Calculated properties

Within ensemble Monte Carlo (on r2SCAN's valleys corrected by HSE06), tetragonal ZnIn2SnP4 (I-4) (bands: hse06, direction: fastest, kelvin: 300, field: 100, length: 50) is found to have a μe along the field (Monte Carlo) of 4200 cm2/V·s.

rhombohedral Hf4C3 (R-3m) was studied in r2SCAN meta-GGA, where its K0 equals 183 GPa.

Within r2SCAN meta-GGA, monoclinic NdTm3S6 (P21/m) is found to have a heat of formation of -2.42 eV atom⁻¹.

Within r2SCAN meta-GGA, the (011) surface of CsAu3Ga2 (Pnma) is found to have an E_surf of 0.52 J/m².

Within MPB, on r2SCAN with the gap of HSE06, monoclinic SiC4N4H10 (C2/c) is found to have a smallest centre-to-centre separation of a waveguide pair at λ = 1550 nm of 3485 nm.

Within Boltzmann equation in r2SCAN, rhombohedral PdSnF6 (R-3) (remark: without scattering by spins) is found to have a ratio of the largest to the smallest principal lattice thermal conductivity at 300 K calculated with r2SCAN of 1.41, a lowest directional κL at 300 K (r2SCAN) of 4.77 W/(m·K) and an average κL at 300 K (BTE, r2SCAN) of 5.42 W/(m·K).

B20 PdAl was studied in G0W0@r2SCAN, where its G0W0 electron lifetime at 2 eV equals 15.9 fs, its electron inelastic mean free path λ at 2 eV in the G0W0 approximation equals 10.1 nm, its electron inelastic mean free path λ at 5 eV in the G0W0 approximation equals 3.6 nm, its τh at 2 eV (G₀W₀) equals 12.4 fs and its G0W0 hole inelastic mean free path at 2 eV equals 4.1 nm.

the (01-12) rhombohedral Ti8C4N surface (R-3m) was studied in r2SCAN meta-GGA, where its E_surf equals 2.06 J/m².